Relaxed structures from a DFT study of Cr on Al's site in Al2SbAs (P-4m2)

They can include metastable forms and reference structures, such as a clean host or a free molecule. Learned potentials proposed many of the starting structures, and made any amorphous part.

A periodic cell (Al23As12CrSb12, charge -1, net moment 4 μB), relaxed in HSE06:
48
Lattice="-4.1789 -8.3578 -5.9181 4.1789 -8.3578 5.9181 -8.3578 4.1789 5.9181" pbc="T T T"
As -2.09 -10.413 -2.95
As -6.389 -6.274 -2.932
Al -2.076 -12.527 -1.62
Al -6.308 -8.327 -1.592
Al -2.044 -8.323 -1.584
Al -6.322 -4.211 -1.597
Al -2.05 -4.199 -1.578
Sb -8.371 -8.362 0.035
Sb 0.022 -8.4 0.035
Sb -4.177 -8.347 -0.026
Sb -8.383 -4.151 0.025
Sb -4.186 -4.179 -0.031
Sb 0.019 -4.137 0.042
Al -0.004 -10.548 1.566
Al -4.18 -10.448 1.558
Al -4.176 -6.259 1.568
Al 0.006 -6.27 1.583
Al -8.366 -6.25 1.599
Al -8.319 -2.077 1.631
Al -4.151 -2.092 1.573
Al 0.017 -1.991 1.575
Cr 0.009 -14.624 1.725
As -6.257 -10.452 2.938
As -2.097 -10.474 2.941
As -6.255 -6.258 2.943
As -2.089 -6.272 2.946
As 2.068 -10.483 2.953
As 2.077 -6.28 2.958
As -10.329 -2.078 3.012
As -6.215 -2.085 2.964
As -2.073 -2.068 2.954
Al -6.287 -12.54 4.313
Al -6.272 -8.355 4.298
Al -2.092 -8.375 4.3
Al 2.088 -8.384 4.301
Al -6.263 -4.178 4.32
Al -2.08 -4.17 4.302
Al -6.268 0.006 4.329
Sb -8.375 -12.441 5.874
Sb -8.353 -8.457 5.864
Sb -4.178 -8.373 5.905
Sb -0.004 -8.356 5.903
Sb -4.168 -4.182 5.914
Sb 0.008 -4.194 5.901
Al -4.211 -6.283 7.5
Al -0.048 -6.276 7.521
Al -4.191 -2.1 7.521
As -2.133 -6.275 8.867

A periodic cell (Al23As12CrSb12, charge -2, net moment 5 μB), relaxed in HSE06:
48
Lattice="-4.1789 -8.3578 -5.9181 4.1789 -8.3578 5.9181 -8.3578 4.1789 5.9181" pbc="T T T"
Cr -4.183 -6.253 -4.109
As -2.098 -10.408 -2.964
As -6.418 -6.268 -2.931
Al -2.041 -12.505 -1.611
Al -6.303 -8.317 -1.615
Al -2.038 -8.314 -1.606
Al -6.324 -4.215 -1.619
Al -2.047 -4.22 -1.609
Sb -4.181 -4.181 -0.052
Sb -0.013 -16.632 -0.003
Sb -8.359 -8.368 0.036
Sb 0.021 -8.376 0.036
Sb -4.173 -8.347 -0.037
Sb 0.011 -4.158 0.039
Sb -8.382 -4.146 0.014
Al -0.006 -10.529 1.532
Al 0.023 -2.006 1.537
Al -4.195 -10.444 1.563
Al -4.174 -6.255 1.558
Al 0.019 -6.267 1.59
Al -8.366 -6.244 1.595
Al -8.315 -2.083 1.634
Al -4.14 -2.097 1.563
As -2.099 -10.466 2.929
As 2.054 -10.489 2.944
As -6.248 -6.254 2.939
As -2.087 -6.269 2.946
As -2.063 -2.072 2.943
As -6.267 -10.455 2.958
As 2.081 -6.282 2.983
As -10.314 -2.087 3.002
As -6.201 -2.086 2.958
Al -6.321 -12.559 4.336
Al -2.094 -8.378 4.301
Al 2.133 -8.405 4.318
Al -6.313 -8.344 4.319
Al -6.265 -4.175 4.321
Al -2.077 -4.165 4.305
Al -6.268 0.001 4.336
Sb -8.362 -8.433 5.899
Sb -4.187 -8.376 5.901
Sb 0.008 -8.358 5.891
Sb -4.168 -4.18 5.92
Sb 0.017 -4.191 5.898
Al -4.222 -6.29 7.505
Al -0.058 -6.28 7.52
Al -4.196 -2.097 7.538
As -2.14 -6.286 8.863

A periodic cell (Al23As12CrSb12, charge +3), relaxed in HSE06:
48
Lattice="-4.1789 -8.3578 -5.9181 4.1789 -8.3578 5.9181 -8.3578 4.1789 5.9181" pbc="T T T"
As -6.245 -6.273 -3.028
As -2.086 -10.468 -2.946
Al -2.089 -12.563 -1.59
Al -6.239 -8.386 -1.632
Al -2.094 -8.373 -1.612
Al -6.235 -4.169 -1.626
Al -2.091 -4.162 -1.607
Sb -8.341 -4.209 -0.057
Sb -4.183 -8.358 -0.021
Sb -0.019 -8.388 -0.014
Sb -4.181 -4.188 -0.011
Sb -0.013 -4.155 -0.008
Sb 0.003 -16.598 0.075
Sb 0.008 -12.655 0.07
Al 0.006 -10.472 1.618
Al -4.17 -10.439 1.613
Al -8.363 -6.284 1.641
Al -4.184 -6.279 1.625
Al 0.003 -6.273 1.567
Al -8.331 -2.088 1.606
Al -4.185 -2.099 1.621
Al 0.007 -2.07 1.612
Cr 0.001 -14.622 1.695
As -6.262 -10.439 2.945
As -2.09 -10.449 2.949
As -2.081 -6.277 2.931
As -10.467 -2.087 2.908
As -2.091 -2.104 2.936
As 2.095 -10.423 2.974
As -6.278 -6.286 2.965
As -6.267 -2.091 2.962
Al -6.281 -12.497 4.329
Al -6.279 -8.376 4.327
Al -2.068 -8.354 4.294
Al 2.092 -8.328 4.328
Al -6.304 -4.19 4.321
Al -2.072 -4.195 4.29
Al -6.303 0.006 4.321
Sb -4.175 -4.165 5.848
Sb -4.169 0.004 5.839
Sb -0.006 -8.36 5.915
Sb -4.167 -8.333 5.869
Sb -0.007 -4.174 5.906
Al -0.041 -6.259 7.531
Al -4.177 -2.089 7.55
Al -4.187 -6.247 7.559
As -2.104 -6.243 8.896
As -6.272 -2.084 8.868

A periodic cell (Al23As12CrSb12, charge -3), relaxed in HSE06:
48
Lattice="-4.1789 -8.3578 -5.9181 4.1789 -8.3578 5.9181 -8.3578 4.1789 5.9181" pbc="T T T"
As -2.102 -10.404 -2.951
As -2.125 -6.25 -2.951
As -6.231 -6.254 -2.948
Al -2.056 -12.506 -1.616
Al -6.279 -8.311 -1.584
Al -2.079 -8.308 -1.599
Al -6.286 -4.194 -1.583
Al -2.079 -4.192 -1.598
Sb -0.013 -16.633 0.02
Sb -0.008 -12.591 0.013
Sb -4.152 -12.535 0.005
Sb 0.004 -8.354 0.023
Sb -8.37 -8.338 0.027
Sb -4.175 -8.338 0.013
Sb -4.175 -4.157 0.009
Sb 0.005 -4.151 0.026
Sb -8.387 -4.142 0.009
Cr -0.005 -14.607 1.619
Al 0 -10.483 1.582
Al -4.171 -10.439 1.602
Al 0.003 -6.254 1.606
Al -8.375 -6.233 1.608
Al -4.18 -6.245 1.607
Al -8.39 -2.07 1.636
Al -4.175 -2.068 1.613
Al -0.002 -2.025 1.588
As -2.082 -10.451 2.975
As 2.085 -10.462 2.958
As -6.261 -10.435 2.961
As -2.089 -6.255 2.975
As 2.087 -6.26 2.965
As -6.273 -6.242 2.963
As -6.271 -2.07 2.968
As -2.086 -2.061 2.981
Al -6.311 -12.531 4.317
Al -2.083 -8.355 4.329
Al 2.12 -8.369 4.304
Al -6.307 -8.335 4.313
Al -6.271 -4.16 4.323
Al -2.075 -4.16 4.33
Al -6.271 0.021 4.323
Sb -4.191 -8.356 5.909
Sb 0.023 -8.342 5.918
Sb -4.173 -4.166 5.929
Al -4.186 -6.269 7.516
Al 0.034 -6.262 7.545
Al -4.182 -2.072 7.532
As -2.089 -6.26 8.87

A periodic cell (Al23As12CrSb12, charge +3, net moment 2 μB), relaxed in HSE06 with forces of up to 0.15 eV/Å left:
48
Lattice="-4.1789 -8.3578 -5.9181 4.1789 -8.3578 5.9181 -8.3578 4.1789 5.9181" pbc="T T T"
Sb -4.177 -8.285 -5.854
As -6.349 -6.273 -2.987
Al -2.063 -12.559 -1.606
Al -6.281 -8.386 -1.639
Al -2.05 -8.376 -1.613
Al -6.28 -4.17 -1.638
Al -2.054 -4.165 -1.611
Sb -4.179 -8.352 -0.065
Sb -4.181 -4.199 -0.058
Sb -8.367 -4.201 -0.038
Sb 0.018 -12.598 0.057
Al 0.003 -10.454 1.621
Al -4.177 -10.438 1.625
Al -8.359 -6.281 1.64
Al -4.181 -6.282 1.642
Al 0.009 -6.268 1.573
Al -8.289 -2.087 1.602
Al -4.17 -2.106 1.623
Al 0.021 -2.083 1.615
Cr 0.002 -14.618 1.771
As -6.271 -10.439 2.947
As -2.094 -10.441 2.949
As -2.072 -6.27 2.932
As -2.077 -2.105 2.936
As 2.084 -10.427 2.978
As -10.433 -6.286 2.972
As -6.277 -6.282 2.968
As -10.361 -2.095 2.951
As -6.242 -2.099 2.968
Al -6.291 -12.506 4.31
Al -6.274 -8.372 4.314
Al -2.087 -8.348 4.279
Al 2.102 -8.329 4.314
Al -6.296 -4.19 4.314
Al -2.09 -4.188 4.28
Al -6.303 -0.001 4.307
Sb -0.007 -8.361 5.888
Sb -4.166 -8.34 5.885
Sb -8.353 -4.201 5.918
Sb -4.179 -4.173 5.868
Sb 0.001 -4.169 5.872
Sb -8.353 0.019 5.917
Sb -4.193 0.003 5.866
Al -0.092 -6.255 7.532
Al -4.182 -2.091 7.547
Al -4.21 -6.253 7.551
As -2.142 -6.252 8.901
As -6.271 -2.085 8.865

A periodic cell (Al23As12CrSb12, charge -3, net moment 4 μB), relaxed in HSE06 with forces of up to 0.12 eV/Å left:
48
Lattice="-4.1789 -8.3578 -5.9181 4.1789 -8.3578 5.9181 -8.3578 4.1789 5.9181" pbc="T T T"
Cr -4.183 -6.252 -4.128
As -2.103 -10.409 -2.966
As -6.404 -6.267 -2.922
Al -2.047 -12.507 -1.621
Al -6.312 -8.317 -1.604
Al -2.04 -8.318 -1.6
Al -6.325 -4.213 -1.609
Al -2.045 -4.216 -1.601
Sb -0.011 -16.657 -0.014
Sb -8.371 -8.366 0.043
Sb -4.177 -8.347 -0.033
Sb -4.182 -4.18 -0.039
Sb 0.019 -4.165 0.035
Sb -8.387 -4.147 0.019
Al 0.002 -10.518 1.537
Al 0.013 -2.018 1.544
Al -4.182 -10.447 1.564
Al -4.18 -6.258 1.568
Al 0.011 -6.268 1.596
Al -8.369 -6.243 1.599
Al -8.325 -2.082 1.637
Al -4.151 -2.093 1.572
As -6.254 -10.455 2.95
As -2.09 -10.471 2.935
As 2.067 -10.49 2.944
As -6.254 -6.255 2.941
As -2.094 -6.269 2.95
As 2.079 -6.281 2.969
As -10.328 -2.087 3.01
As -6.214 -2.087 2.965
As -2.074 -2.068 2.952
Al -6.313 -12.556 4.322
Al -2.092 -8.38 4.296
Al 2.128 -8.402 4.308
Al -6.305 -8.347 4.304
Al -6.262 -4.178 4.316
Al -2.079 -4.165 4.303
Al -6.265 0.003 4.327
Sb -8.359 -8.409 5.885
Sb -4.183 -8.378 5.897
Sb 0.004 -8.359 5.892
Sb -8.332 -4.191 5.949
Sb -4.167 -4.18 5.92
Sb 0.013 -4.191 5.896
Al -4.21 -6.292 7.498
Al -0.046 -6.278 7.521
Al -4.189 -2.098 7.54
As -2.131 -6.283 8.863

A periodic cell (Al23As12CrSb12, charge +1, net moment 2 μB), relaxed in DD-RSH-CAM:
48
Lattice="-4.1789 -8.3578 -5.9181 4.1789 -8.3578 5.9181 -8.3578 4.1789 5.9181" pbc="T T T"
Cr -4.178 -6.257 -4.039
As -6.461 -6.271 -2.971
Al -2.086 -12.552 -1.597
Al -2.06 -8.355 -1.603
Al -6.317 -8.35 -1.624
Al -6.311 -4.195 -1.632
Al -2.058 -4.183 -1.605
Sb -4.191 -8.342 -0.051
Sb 0.007 -16.628 0.034
Sb -8.372 -4.177 0.015
Sb -4.19 -4.198 -0.048
Al -0.012 -10.493 1.632
Al -4.192 -10.433 1.551
Al -8.345 -6.271 1.593
Al -4.177 -6.272 1.564
Al 0.008 -6.269 1.596
Al -8.25 -2.083 1.572
Al -4.148 -2.106 1.552
Al 0.026 -2.044 1.628
As -2.124 -10.453 2.949
As -6.27 -10.448 2.939
As -2.088 -6.263 2.937
As -2.081 -2.084 2.947
As 2.081 -10.445 2.978
As -10.416 -6.27 2.977
As -6.254 -6.279 2.953
As -10.256 -2.091 2.978
As -6.195 -2.098 2.961
Al -6.267 -12.521 4.303
Al -6.255 -8.372 4.304
Al -2.092 -8.353 4.283
Al 2.089 -8.344 4.321
Al -6.263 -4.192 4.308
Al -2.094 -4.175 4.295
Al -6.267 -0.002 4.303
Sb -8.339 -8.428 5.937
Sb -4.161 -8.354 5.912
Sb -0.013 -8.361 5.909
Sb -8.339 -4.216 5.933
Sb -4.173 -4.184 5.912
Sb -0.008 -4.175 5.903
Sb -8.341 0.033 5.934
Sb -4.199 -0.004 5.933
Al -4.221 -6.268 7.497
Al -0.126 -6.263 7.471
Al -4.186 -2.098 7.502
As -2.159 -6.262 8.886
As -6.264 -2.092 8.875

A periodic cell (Al23As12CrSb12, net moment 3 μB), relaxed in DD-RSH-CAM:
48
Lattice="-4.1789 -8.3578 -5.9181 4.1789 -8.3578 5.9181 -8.3578 4.1789 5.9181" pbc="T T T"
Cr -4.171 -6.261 -4.017
As -6.472 -6.275 -3.017
Al -2.09 -12.548 -1.582
Al -6.313 -8.344 -1.639
Al -2.048 -8.338 -1.605
Al -6.315 -4.208 -1.644
Al -2.054 -4.201 -1.603
Sb -4.191 -8.347 -0.062
Sb -4.193 -4.199 -0.061
Sb 0.007 -16.628 0.021
Sb -8.351 -8.365 0.015
Sb -8.347 -4.178 0.008
Al -4.199 -10.433 1.547
Al -4.143 -2.105 1.539
Al -0.01 -10.492 1.632
Al -8.345 -6.271 1.594
Al -4.187 -6.274 1.553
Al 0.005 -6.269 1.602
Al -8.214 -2.087 1.575
Al 0.032 -2.044 1.625
As -2.127 -10.455 2.938
As -6.266 -10.44 2.945
As -2.1 -6.269 2.929
As -10.236 -2.09 2.942
As -2.082 -2.088 2.935
As 2.078 -10.449 2.989
As -10.415 -6.266 2.983
As -6.257 -6.279 2.955
As 2.088 -6.272 2.97
As -6.175 -2.095 2.964
Al -6.265 -12.51 4.33
Al -6.257 -8.369 4.324
Al -2.104 -8.358 4.284
Al 2.085 -8.345 4.344
Al -6.251 -4.188 4.311
Al -2.103 -4.177 4.288
Al -6.25 -0.001 4.321
Sb -8.348 -8.432 5.929
Sb -4.162 -8.351 5.916
Sb -0.032 -8.353 5.898
Sb -8.336 -4.212 5.932
Sb -4.173 -4.177 5.916
Sb -0.029 -4.181 5.896
Sb -8.338 0.027 5.931
Al -4.227 -6.261 7.51
Al -0.163 -6.264 7.487
Al -4.187 -2.094 7.515
As -2.18 -6.258 8.907

A periodic cell (Al23As12CrSb12, charge -1, net moment 4 μB), relaxed in DD-RSH-CAM with forces of up to 0.13 eV/Å left:
48
Lattice="-4.1789 -8.3578 -5.9181 4.1789 -8.3578 5.9181 -8.3578 4.1789 5.9181" pbc="T T T"
As -2.096 -10.413 -2.955
As -6.411 -6.275 -2.913
Al -2.074 -12.523 -1.623
Al -6.316 -8.337 -1.584
Al -2.035 -8.332 -1.576
Al -6.328 -4.202 -1.591
Al -2.041 -4.19 -1.571
Sb -8.377 -8.363 0.04
Sb 0.028 -8.387 0.038
Sb -4.176 -8.348 -0.028
Sb -8.389 -4.151 0.028
Sb -4.185 -4.177 -0.033
Sb 0.024 -4.15 0.044
Al -0.005 -10.531 1.557
Al -4.18 -10.449 1.559
Al -4.175 -6.259 1.567
Al 0.007 -6.27 1.588
Al -8.367 -6.25 1.602
Al -8.31 -2.074 1.629
Al -4.15 -2.091 1.573
Al 0.015 -2.008 1.566
Cr 0.01 -14.623 1.718
As -6.256 -10.451 2.94
As -2.095 -10.471 2.938
As 2.064 -10.483 2.948
As -6.253 -6.255 2.94
As -2.09 -6.272 2.946
As 2.077 -6.28 2.961
As -10.306 -2.078 3.032
As -6.212 -2.086 2.966
As -2.072 -2.071 2.952
Al -6.289 -12.544 4.31
Al -2.092 -8.375 4.298
Al 2.089 -8.388 4.297
Al -6.273 -8.349 4.294
Al -6.263 -4.179 4.32
Al -2.081 -4.17 4.301
Al -6.269 0.006 4.328
Sb -8.377 -12.478 5.864
Sb -8.352 -8.419 5.852
Sb -4.178 -8.371 5.903
Sb -0.003 -8.357 5.9
Sb -4.168 -4.182 5.914
Sb 0.008 -4.193 5.898
Al -4.213 -6.282 7.5
Al -0.055 -6.276 7.517
Al -4.191 -2.102 7.526
As -2.134 -6.278 8.865

A periodic cell (Al23As12CrSb12, charge -2, net moment 5 μB), relaxed in DD-RSH-CAM:
48
Lattice="-4.1789 -8.3578 -5.9181 4.1789 -8.3578 5.9181 -8.3578 4.1789 5.9181" pbc="T T T"
Cr -4.183 -6.253 -4.099
As -2.101 -10.405 -2.966
As -6.436 -6.268 -2.921
Al -2.042 -12.502 -1.617
Al -6.311 -8.319 -1.611
Al -2.031 -8.316 -1.602
Al -6.332 -4.212 -1.615
Al -2.039 -4.218 -1.604
Sb -4.181 -4.18 -0.056
Sb -0.013 -16.64 -0.014
Sb -8.363 -8.369 0.041
Sb 0.025 -8.373 0.04
Sb -4.173 -8.348 -0.039
Sb 0.015 -4.161 0.042
Sb -8.387 -4.145 0.019
Al -0.007 -10.526 1.529
Al 0.022 -2.008 1.533
Al -4.194 -10.445 1.563
Al -4.173 -6.254 1.555
Al 0.019 -6.267 1.594
Al -8.366 -6.244 1.598
Al -8.307 -2.081 1.636
Al -4.137 -2.096 1.562
As -2.099 -10.467 2.929
As 2.05 -10.492 2.942
As -6.245 -6.252 2.935
As -2.088 -6.269 2.946
As -2.061 -2.072 2.943
As -6.266 -10.454 2.958
As 2.081 -6.283 2.985
As -10.296 -2.087 3.012
As -6.194 -2.086 2.959
Al -6.319 -12.562 4.331
Al -2.094 -8.379 4.3
Al 2.132 -8.409 4.313
Al -6.311 -8.341 4.314
Al -6.264 -4.175 4.32
Al -2.077 -4.164 4.304
Al -6.267 0 4.334
Sb -8.363 -8.423 5.888
Sb -4.187 -8.376 5.899
Sb 0.009 -8.358 5.889
Sb -4.168 -4.18 5.921
Sb 0.018 -4.192 5.897
Al -4.226 -6.291 7.504
Al -0.065 -6.281 7.519
Al -4.197 -2.099 7.542
As -2.144 -6.288 8.861

A periodic cell (Al23As12CrSb12, charge +3), relaxed in DD-RSH-CAM:
48
Lattice="-4.1789 -8.3578 -5.9181 4.1789 -8.3578 5.9181 -8.3578 4.1789 5.9181" pbc="T T T"
As -6.329 -6.289 -3.013
Al -2.132 -12.577 -1.641
Al -6.264 -8.385 -1.628
Al -2.078 -8.381 -1.606
Al -6.273 -4.204 -1.624
Al -2.072 -4.196 -1.611
Sb -4.185 -8.356 -0.035
Sb -0.004 -8.429 -0.002
Sb -8.354 -4.196 -0.04
Sb -4.185 -4.193 -0.037
Sb -0.006 -4.154 -0.003
Sb 0.004 -16.501 0.074
Al -4.174 -10.441 1.603
Al -8.36 -6.282 1.633
Al -4.184 -6.277 1.616
Al -0.003 -6.282 1.568
Al -8.285 -2.096 1.62
Al -4.165 -2.104 1.613
Al 0.014 -2.014 1.586
Al 0.008 -10.493 1.667
Cr 0.007 -14.47 1.783
As -6.261 -10.46 2.935
As -2.088 -6.282 2.926
As 2.071 -6.299 2.944
As -10.371 -2.111 2.931
As -2.074 -2.095 2.924
As -2.106 -10.468 2.958
As 2.102 -10.441 3
As -10.446 -6.276 2.955
As -6.274 -6.279 2.956
As -6.227 -2.093 2.967
Al -6.234 -8.388 4.288
Al -2.073 -8.36 4.29
Al -6.286 -4.191 4.322
Al -2.073 -4.188 4.278
Al -6.299 0.005 4.318
Al -6.301 -12.504 4.351
Al 2.112 -8.342 4.356
Sb -8.353 -8.417 5.884
Sb -0.013 -8.362 5.907
Sb -4.163 -8.345 5.879
Sb -4.165 -4.166 5.854
Sb -0.011 -4.187 5.903
Sb -4.177 -0.006 5.859
Al -0.084 -6.271 7.544
Al -4.2 -6.251 7.557
Al -4.186 -2.093 7.553
As -2.134 -6.242 8.907

A periodic cell (Al23As12CrSb12, charge -3), relaxed in DD-RSH-CAM:
48
Lattice="-4.1789 -8.3578 -5.9181 4.1789 -8.3578 5.9181 -8.3578 4.1789 5.9181" pbc="T T T"
As -2.107 -10.403 -2.96
As -6.311 -6.254 -2.919
Al -2.072 -12.501 -1.622
Al -6.296 -8.322 -1.58
Al -2.068 -8.319 -1.586
Al -6.301 -4.192 -1.573
Al -2.055 -4.18 -1.584
Sb -0.014 -16.658 -0.016
Sb -4.159 -12.534 0.006
Sb 0.014 -8.351 0.028
Sb -8.375 -8.349 0.038
Sb -4.18 -8.336 0.004
Sb -4.172 -4.159 -0.003
Sb 0.018 -4.153 0.041
Sb -8.391 -4.136 0.024
Cr -0.004 -14.584 1.648
Al -0.002 -10.48 1.573
Al -4.173 -10.435 1.602
Al 0.001 -6.256 1.615
Al -8.372 -6.237 1.609
Al -4.175 -6.244 1.599
Al -8.361 -2.064 1.64
Al -4.17 -2.074 1.608
Al -0.004 -2.02 1.579
As -2.081 -10.458 2.97
As 2.074 -10.463 2.951
As -6.259 -10.437 2.964
As -2.091 -6.26 2.978
As 2.081 -6.263 2.974
As -6.262 -6.243 2.95
As -10.408 -2.07 3.006
As -6.254 -2.07 2.974
As -2.084 -2.062 2.975
Al -6.301 -12.539 4.314
Al -2.084 -8.361 4.323
Al 2.11 -8.379 4.303
Al -6.288 -8.329 4.302
Al -6.267 -4.166 4.318
Al -2.078 -4.159 4.324
Al -6.269 0.025 4.32
Sb -8.365 -8.371 5.886
Sb -4.187 -8.354 5.911
Sb 0.02 -8.346 5.92
Sb -4.172 -4.164 5.928
Al -4.195 -6.265 7.513
Al 0.004 -6.263 7.537
Al -4.185 -2.078 7.543
As -2.1 -6.258 8.863

A periodic cell (Al23As12CrSb12, charge +3, net moment 2 μB), relaxed in DD-RSH-CAM:
48
Lattice="-4.1789 -8.3578 -5.9181 4.1789 -8.3578 5.9181 -8.3578 4.1789 5.9181" pbc="T T T"
Cr -4.175 -6.258 -4.041
As -6.455 -6.272 -2.988
Al -2.059 -12.548 -1.609
Al -6.31 -8.354 -1.65
Al -2.042 -8.354 -1.613
Al -6.31 -4.197 -1.65
Al -2.043 -4.185 -1.615
Sb -4.191 -8.34 -0.082
Sb -4.191 -4.204 -0.079
Sb -0.001 -16.62 0.038
Sb 0.017 -12.614 0.025
Sb -8.374 -4.183 -0.02
Sb 0.009 -4.144 0.013
Al -0.009 -10.496 1.624
Al -4.189 -10.429 1.608
Al -8.352 -6.276 1.633
Al -4.174 -6.276 1.622
Al 0.018 -6.268 1.583
Al -8.245 -2.084 1.604
Al -4.144 -2.115 1.606
Al 0.035 -2.042 1.617
As -2.114 -10.453 2.947
As -6.274 -10.444 2.948
As -2.073 -6.266 2.93
As -2.066 -2.09 2.939
As 2.068 -10.445 2.981
As -10.421 -6.268 2.976
As -6.261 -6.278 2.956
As 2.09 -6.268 2.96
As -10.256 -2.091 2.971
As -6.197 -2.099 2.967
Al -6.294 -12.518 4.311
Al -6.278 -8.368 4.31
Al -2.093 -8.353 4.268
Al 2.11 -8.342 4.311
Al -6.283 -4.192 4.313
Al -2.09 -4.18 4.274
Al -6.288 -0.003 4.308
Sb -0.009 -8.367 5.883
Sb -4.164 -8.344 5.885
Sb -8.345 -4.219 5.933
Sb -4.169 -4.179 5.879
Sb 0 -4.168 5.874
Sb -4.19 -0.007 5.894
Al -4.234 -6.259 7.543
Al -0.139 -6.26 7.52
Al -4.187 -2.096 7.547
As -2.172 -6.26 8.894

A periodic cell (Al23As12CrSb12, charge -3, net moment 4 μB), relaxed in DD-RSH-CAM with forces of up to 0.13 eV/Å left:
48
Lattice="-4.1789 -8.3578 -5.9181 4.1789 -8.3578 5.9181 -8.3578 4.1789 5.9181" pbc="T T T"
Cr -4.183 -6.252 -4.116
As -2.106 -10.405 -2.968
As -6.423 -6.267 -2.911
Al -2.049 -12.503 -1.626
Al -6.32 -8.319 -1.6
Al -2.033 -8.32 -1.595
Al -6.333 -4.21 -1.604
Al -2.037 -4.214 -1.596
Sb -8.375 -8.368 0.048
Sb -4.178 -8.349 -0.035
Sb -4.182 -4.178 -0.042
Sb 0.024 -4.167 0.038
Sb -8.391 -4.145 0.023
Al 0.001 -10.515 1.533
Al 0.012 -2.02 1.54
Al -4.182 -10.448 1.564
Al -4.178 -6.258 1.565
Al 0.011 -6.268 1.6
Al -8.369 -6.242 1.601
Al -8.316 -2.079 1.639
Al -4.148 -2.092 1.571
As -2.09 -10.471 2.935
As 2.063 -10.493 2.942
As -6.251 -6.253 2.938
As -6.253 -10.455 2.95
As -2.095 -6.27 2.951
As 2.079 -6.282 2.971
As -10.31 -2.087 3.02
As -6.207 -2.088 2.966
As -2.072 -2.068 2.952
Al -6.312 -12.559 4.317
Al -2.092 -8.381 4.295
Al 2.127 -8.407 4.303
Al -6.304 -8.343 4.3
Al -6.261 -4.179 4.316
Al -2.079 -4.165 4.302
Al -6.264 0.002 4.326
Sb -8.368 -12.486 5.892
Sb -8.36 -8.4 5.874
Sb -4.183 -8.378 5.895
Sb 0.005 -8.359 5.891
Sb -4.167 -4.18 5.92
Sb 0.014 -4.191 5.895
Sb -8.328 -4.188 5.952
Al -4.214 -6.292 7.497
Al -0.052 -6.278 7.52
Al -4.19 -2.1 7.543
As -2.134 -6.285 8.861
